revTPSS predicts that WCrTa [P-4m2, No. 115] (remark: doubtful: it includes the strain energy of another functional's geometry) has an energy of formation of 0.03 eV per atom.

PBEsol gives Ag2Ga2Se3S [Fmm2] an energy of formation of -0.28 eV per atom.

r2SCAN gives In2Fe2SbTe3 [Imm2] (remark: doubtful: it includes the strain energy of another functional's geometry) an energy of formation of 0.09 eV per atom.

PBEsol gives MgRbCsI4 [Cmmm, No. 65] an energy of formation of -1.49 eV per atom.

r²SCAN+SOC predicts that Pd3MgNb6 [Amm2, No. 38] has an energy of formation of -0.21 eV per atom.

r²SCAN+D3(BJ) predicts that Zn3Cd2SSe4 [R3m, No. 160] (remark: doubtful: it includes the strain energy of another functional's geometry) has an energy of formation of -0.79 eV per atom.

HSE06+D3(BJ) predicts that monoclinic PdSe2 has an energy of formation of -0.40 eV per atom.

PBEsol gives Ge5Se3Te2 [R-3m, No. 166] an energy of formation of -0.17 eV per atom.

HSE06 predicts that Rb2Cs2TeSe [Imma, No. 74] (remark: doubtful: it includes the strain energy of another functional's geometry) has an energy of formation of -1.14 eV per atom.

r2SCAN predicts that Ba2Mg4CoPt [Amm2] (Amm2 order with 44% unlike pairs) has an energy of formation of -0.23 eV per atom.

RPA@r²SCAN gives TiCaO3 [P4/mbm, No. 127] an energy of formation of -3.35 eV per atom. When TiCaO3 (Pnma) is measured, the formation enthalpy is -1660.6 kJ/mol, or -3.4422 eV/atom (298 K).

PBEsol gives Ga2Ti5HfO2 [Amm2, No. 38] an energy of formation of -1.42 eV per atom.

PBEsol gives MoNbTe4 [P-3m1, No. 164] (remark: doubtful: it includes the strain energy of another functional's geometry) an energy of formation of -0.37 eV per atom.

optPBE-vdW predicts that Nb3Ta2Te4 [Cm, No. 8] (remark: doubtful: it includes the strain energy of another functional's geometry) has an energy of formation of -0.19 eV per atom.

BLYP+D3 predicts that BaCaZnSe3 [Cm] (remark: doubtful: it includes the strain energy of another functional's geometry) has an energy of formation of -1.70 eV per atom.

HSE06+D3(BJ) predicts that Ta2PtTe6 [P-1, No. 2] (remark: doubtful: it includes the strain energy of another functional's geometry) has an energy of formation of -0.39 eV per atom.

HSE06 predicts that In2AsPO6 [R3m] has an energy of formation of -1.55 eV per atom.

PBEsol gives SnMo2Ge [R3m, No. 160] an energy of formation of 0.22 eV per atom.

SCAN gives AlCuAgPt [Pmmm, No. 47] (remark: doubtful: it includes the strain energy of another functional's geometry) an energy of formation of -0.46 eV per atom.

HSE06 gives Hg6Mg2Sr [Immm, No. 71] an energy of formation of -0.28 eV per atom.

LDA gives GePb3 [Pmmn, No. 59] (remark: doubtful: it includes the strain energy of another functional's geometry) an energy of formation of 0.29 eV per atom.

rMS-RPBEl predicts that CrCdTlF6 [P312, No. 149] (remark: doubtful: it includes the strain energy of another functional's geometry) has an energy of formation of -2.21 eV per atom.

r2SCAN gives LiK4RbAs2 [R-3m, No. 166] an energy of formation of -0.52 eV per atom.

r2SCAN gives NiGe3S2Te2 [R-3m, No. 166] an energy of formation of 0.02 eV per atom.

r2SCAN predicts that Pd2Pt3Ni2 [I4mm] (remark: doubtful: it includes the strain energy of another functional's geometry) has an energy of formation of -0.02 eV per atom.

r2SCAN predicts that PbSrK2I6 [Fm-3m, No. 225] has an energy of formation of -1.53 eV per atom.

r2SCAN predicts that Zr3HfBa6O14 [Amm2, No. 38] has an energy of formation of -3.55 eV per atom.

r2SCAN gives PbMgK2I6 [Fm-3m, No. 225] an energy of formation of -1.32 eV per atom.

PBEsol predicts that La2RbTlO4 [P-6m2, No. 187] has an energy of formation of -2.50 eV per atom.

PET-OMat-S (machine-learned potential) predicts that SiSn [P3m1, No. 156] has an energy of formation of 0.15 eV per atom.

PBEsol gives HfCs2ClBr5 [I4mm, No. 107] an energy of formation of -1.88 eV per atom.

PBEsol predicts that Zn7BaO8 [P3m1, No. 156] has an energy of formation of -1.56 eV per atom.